Computed values

TaMo4 [I4/m], (231) surface by r2SCAN => surface energy 3.32 J/m2
(13-41)-oriented MgSi<sub>8</sub>Sr<sub>3</sub> surface [R32] by r2SCAN => surface energy 0.77 J/m2
(10-10)-oriented In<sub>3</sub>MgY<sub>5</sub> surface [P6<sub>3</sub>/mcm] by r2SCAN => surface energy 1.04 J/m2
(21-31)-oriented elemental sulfur surface [R-3] by r²SCAN+rVV10 => surface energy 0.18 J/m2
(0001)-oriented Mg<sub>3</sub>Y<sub>2</sub>Zn<sub>3</sub> surface [R3m] by r2SCAN => surface energy 1.11 J/m2
(111)-oriented NSc<sub>3</sub>Zn<sub>3</sub> surface [Fd-3m] by r2SCAN => surface energy 1.52 J/m2
(121)-oriented As<sub>3</sub>Ni<sub>4</sub>Sn surface [Imm2], NSP calculation by r2SCAN => surface energy 1.03 J/m2
ReNi2 [Immm], (001) surface, no spin by r2SCAN => surface energy 2.63 J/m2
(100)-oriented Ag<sub>2</sub>GeS<sub>2</sub>Te surface [Cc] by r2SCAN => surface energy 0.13 J/m2
(10-1)-oriented AlIn<sub>3</sub>N<sub>4</sub> surface [Cm] by r2SCAN => surface energy 1.55 J/m2
(121)-oriented HfMoV surface [Imma] by r2SCAN => surface energy 2.58 J/m2
Mg4Te3Se [Pmn21], (010) surface by r²SCAN+rVV10 => surface energy 0.46 J/m2
Sc3Ir [Pnma], (010) surface by r2SCAN => surface energy 1.34 J/m2
LiH [Fm-3m], (100) surface by r2SCAN => surface energy 0.37 J/m2
(110)-oriented AgBTe<sub>2</sub> surface [I-42d] by r2SCAN => surface energy 0.20 J/m2
GaOF [P41212], (201) surface by r2SCAN => surface energy 0.96 J/m2
(011)-oriented N<sub>2</sub>V<sub>3</sub> surface [Pmn2<sub>1</sub>] by PBEsol => surface energy 2.82 J/m2
(201)-oriented BaPd<sub>2</sub>S<sub>4</sub> surface [P2<sub>1</sub>/m] by r2SCAN => surface energy 0.56 J/m2
Ti2GaSi3 [Amm2], (110) surface by r2SCAN => surface energy 1.77 J/m2
(21-31)-oriented Hf<sub>3</sub>O surface [R-3c] by r2SCAN => surface energy 2.18 J/m2
(130)-oriented AuRbS<sub>3</sub> surface [C2/c] by r²SCAN+rVV10 => surface energy 0.27 J/m2
(31-1)-oriented O<sub>8</sub>Sn<sub>3</sub>Sr<sub>2</sub> surface [C2/m] by r2SCAN => surface energy 0.89 J/m2
(001)-oriented Dy<sub>3</sub>InMg surface [Cmcm] by r2SCAN => surface energy 1.02 J/m2
alpha-ZrSi [Pnma], (001) surface by r2SCAN => surface energy 1.89 J/m2